First-principles data

Q: What does r2SCAN+rVV10 give for the reaction Sn-O-H* + SiH3(NiPr2) → Sn-O-SiH3* + HNiPr2 (next cycle's ligand exchange; following O-H* + SnCl4 → O-SnCl3* + HCl and then O-SnCl3* + H2O → O-SnCl2(OH)* + HCl and then O-SnCl2(OH)* + H2O → O-SnCl(OH)2* + HCl and then O-SnCl(OH)2* + H2O → O-Sn(OH)3* + HCl; the grafted Sn is bonded to one O and one OH of the surface) on hydroxylated α-cristobalite SiO$_{2}$(101) (single silanols, 4.9 OH/nm²) (cell area 1.63 nm²) (remark: the starting surface has a lower form)?
A: The highest occupied level of the slab (before the step, relative to vacuum) is -7.86 eV and the lowest unoccupied level of the slab (before the step, relative to vacuum) is -2.91 eV.